With HSE06, we obtain for Si_i in alpha-quartz silica (net spin 0 μB at charge +4 and 1 μB at charge +3, in a metastable form at charge +4) (remark: one charge is never the lowest (negative U); an unsure charge correction; such energies were too low in their lab check) a vertical emission energy for radiative electron capture at charge state +4 of 3.86 eV and an E_opt (vertical), hole photoionization to the valence band from charge +4 of 3.96 eV.

With ωB97M-V without VV10//ωB97X-D3(BJ), we obtain for gaseous SbH2Me (name: dihydrido(methyl)antimony) (remark: not checked against measurements) an electronic contribution to the mean static polarizability of 8.80 Å3.